formula & space group & theory & EFG tensor eigenvalue V$_{zz}$ for Au [×10²¹ V/m²] & Au-site field-gradient asymmetry parameter & abs(C$_Q$) for Au [MHz] & highest nuclear quadrupole resonance frequency of gold [MHz] \\
\hline
Ba$_3$AuZn$_3$ & C2/m & r2SCAN meta-GGA & 18.0 & 0.66 & 239 & 128 \\